- TaPtS2Se2 (space group Cm): r2SCAN+D3(BJ) mean atomic volume 20.7 Å³ per atom
- WCo2Ni (space group P4/mmm), +1.2% uniaxial strain along [001]: SevenNet-0 (machine-learned potential) mean atomic volume 11.8 Å³ per atom